First-principles data

formula & symmetry & system & functional & remark & energy relative to the Pnma phase [meV atom⁻¹] \\
\hline
nickel monosilicide & Fm3̄m & - & DFT-LDA & doubtful: it includes the strain energy of another functional's geometry & 564.2 \\
tetragonal strontium tin oxide & I4/mcm & - & rigid-ion Morse (force field) & - & 0.95 \\
barium carbonate & R32 & - & PBE+D4 & doubtful: it includes the strain energy of another functional's geometry & 58.81 \\
zirconium monotelluride & P6̄m2 & - & MACE-MPA-0 (machine-learned potential) & - & 14.76 \\
lead difluoride & P4₂/mnm & - & PET-MAD-S 1.6 (machine-learned potential) & - & 80.69 \\
germanium(II) sulfide & Cmcm & - & rVV10 & - & 45.92 \\
cubic bismuth fluoride & - & started as P-43m & SevenNet-0+D3(BJ) (machine-learned potential) & - & 230.2 \\
manganese monoarsenide & P6₃/mmc & started as wurtzite & PET-OMat-S (machine-learned potential) & not the ground state & 262.1 \\